DFT results

r²SCAN+rVV10 shifted to the HSE06 gap predicts that C20H14I2N4O2 (P-1, No. 2) has a refractive index in the long-wavelength limit of 2.01, an electronic part of the relative permittivity (εel) of 4.04, an index of refraction at 589 nm of 2.15, a zero-frequency electronic birefringence Δn(0) of 0.964, a refractive-index anisotropy at 589 nm of 1.230 and a photon energy hν at the 1 per micron onset of direct absorption of 3.45 eV.
r²SCAN+rVV10 shifted to the HSE06 gap predicts that C10H20O6 (P21) has a refractive index in the long-wavelength limit of 1.55, an electronic part of the relative permittivity (εel) of 2.39, an index of refraction at 589 nm of 1.56, a zero-frequency electronic birefringence Δn(0) of 0.019, a refractive-index anisotropy at 589 nm of 0.019 and an Abbe number Vd of 79.